DFT results

the amorphous Al2O3/bixbyite In2O3(001) interface with one nearby In atom replaced by Fe (3.7 Å past interface 1 into the bixbyite In2O3) was studied in HISS (remark: one site in one model; shallow levels aren't counted), where its lowest-energy charge state when the Fermi level lies at the valence band edge of bixbyite In2O3 equals 1 e and its stable defect charge at EF − E_VBM = Eg in bixbyite In2O3 equals 0.00 e.